Simulation summary

A (11-20) slab of NbSiC2 (space group No. 186) (thickness t = 6.4 Å) was studied in LDA, where its N(E) within ~0.2 eV of EF equals 0.339 states/eV per atom.
A (110) slab of CsCl-type IrAl (thickness t = 19.0 Å) was studied in r²SCAN+rVV10, where its N(E) within ~0.2 eV of EF equals 0.210 states/eV per atom.
Within PBEsol, a (001) slab of MnP-type PdGe (space group No. 62) (thickness t = 6.2 Å) is found to have a N(E) within ~0.2 eV of EF of 0.543 states/eV per atom.
The (11-20) surface of Na2MnN2 (space group P-3m1) (8.9 Å film) was studied in PBEsol, where its N(E) within ~0.2 eV of EF equals 0.236 states/eV per atom, its spin polarization near the Fermi level equals 5.69 % and its max. atomic spin moment ms equals 2.286 μ_B.
Within PBEsol, TiSi (space group No. 65) is found to have a N(E) within ~0.2 eV of EF of 0.539 states/eV per atom.
The (11-20) surface of WC-type NbN (space group P-6m2) (4.4 Å film) was studied in PBEsol, where its N(E) within ~0.2 eV of EF equals 0.904 states/eV per atom.
Within PBEsol, the (001) surface of rock-salt LaAs (space group Fm-3m) (15.5 Å film) (remark: doubtful) is found to have a N(E) within ~0.2 eV of EF of 0.068 states/eV per atom.
A (010) film of PtNiSi2 (about 11 Å thick (on the ordered crystal's own axes), with Ge for the outermost Si) was studied in PBEsol, where its N(E) within ~0.2 eV of EF equals 0.389 states/eV per atom.